formula  symmetry  system  functional  remark  activation energy of diffusion at a fixed vacancy concentration [eV]
IrO2  P4_2/mnm  Mg diffusion via vacancies, on the Ir sublattice, in a pair with one Ir vacancy  RPBE on r2SCAN geometries  the same calculation in r2SCAN missed its lab check; a structure wasn't relaxed in its final electronic state  4.39
RuAl  Pm-3m  W migration by the vacancy mechanism, starting from W on Ru's site and a vacancy of Ru, whose lowest pair has W moved to Al's site  optB86b-vdW on r2SCAN geometries  the same calculation in r2SCAN missed its lab check; an upper bound  1.91
AuAl2  Fm-3m  Ru migration by the vacancy mechanism, on Al's site, paired with a vacancy of Al  RPBE on r2SCAN geometries  the same calculation in r2SCAN missed its lab check; an upper bound  0.67
CZr  Fm-3m  Hf diffusion via vacancies, on the Zr sublattice, in a pair with one Zr vacancy  PBEsol on r2SCAN geometries  the same calculation in r2SCAN missed its lab check; a lower resting form isn't counted; a lower path may be missing  4.96
PtAl2  Fm-3m  Ge migration by the vacancy mechanism, on Al's site, paired with a vacancy of Al  r2SCAN  this method missed its lab check  1.11
Ru2Al3  I4/mmm  Ge migration by the vacancy mechanism, starting from Ge on Ru's site and a vacancy of Ru, whose lowest pair has Ge moved to Al's site  RPBE on r2SCAN geometries  the same calculation in r2SCAN missed its lab check; an upper bound  2.47
AlRh  Pm-3m  Mg diffusion via vacancies, on the Al sublattice, in a pair with one Al vacancy  RPBE on r2SCAN geometries  the same calculation in r2SCAN missed its lab check  2.03
ZrSi2  Cmcm  Ta migration by the vacancy mechanism, on Zr's site, paired with a vacancy of Zr, axes c < a < b  PBEsol on r2SCAN geometries  the same calculation in r2SCAN missed its lab check  5.27
NbN  P-6m2  Fe migration by the vacancy mechanism, on N's site, paired with a vacancy of N  RPBE on r2SCAN geometries  the same calculation in r2SCAN missed its lab check  1.16
CW2  P-31m  Mn diffusion via vacancies, on the W sublattice, in a pair with one W vacancy  PBEsol on r2SCAN geometries  the same calculation in r2SCAN missed its lab check; a lower path may be missing  2.47
RuSi  Pm-3m  Pd migration by the vacancy mechanism, on Ru's site, paired with a vacancy of Ru  RPBE on r2SCAN geometries  the same calculation in r2SCAN missed its lab check; may not be converged with the cell's size; an upper bound  3.20
C2SiTi3  P6_3/mmc  Au diffusion via vacancies, on the Si sublattice, in a pair with one Si vacancy  optB86b-vdW on r2SCAN geometries  the same calculation in r2SCAN missed its lab check  0.62
AlIr  Pm-3m  K diffusion via vacancies, on the Al sublattice, in a pair with one Al vacancy  r2SCAN  this method missed its lab check; the ideal crystal is unstable in this method; may not be converged with the cell's size; an upper bound  2.56
NbC  Fm-3m  Ni migration by the vacancy mechanism, on C's site, paired with a vacancy of C  r2SCAN  this method missed its lab check  2.58
B2Hf  P6/mmm  vanadium diffusion via vacancies, on the Hf sublattice, in a pair with one Hf vacancy  r2SCAN  this method missed its lab check; may not be converged with the cell's size  5.74
AlCV2  P6_3/mmc  Os diffusion via vacancies, on the Al sublattice, in a pair with one Al vacancy  PBEsol on r2SCAN geometries  the same calculation in r2SCAN missed its lab check  1.37